Computed values

Crystal; Space group; System; Method; Remark; DOS near EF (about ±0.2 eV) [states/eV per atom]
Al3PtRu2 (101); P4/mmm, #123; film thickness 11.4 Å; PBEsol; doubtful; 0.517
Pd3MgP; P2_1/m, #11; -; r2SCAN; -; 0.397
In3AsSb2; Cmc21; (010) surface, 9.3 Å film; r2SCAN; -; 0.329
ZnLaSi (11-20); P6_3/mmc, #194; film thickness 6.3 Å; HSE12s; -; 0.507
Zn5NbZr4 (110); P4/mmm, #123; film thickness 7.1 Å; PBEsol; -; 1.013
MoNbS3Se; Pm, #6; free-standing 2D crystal, 4 ML; r2SCAN; -; 0.522
Ti3Nb3GeSi2; -; (10-10) film, about 12 Å thick (on the ordered crystal's own axes), with Pt for the outermost Si; PBEsol; -; 0.888
CuMgCa (10-10); P-62m, #189; film thickness 6.5 Å; r2SCAN+D3(BJ)-ATM; -; 0.579